DFT-HSE06 predicts that MgPd₂Zr [No. 225] has a theoretical E_gap of 0.00 eV.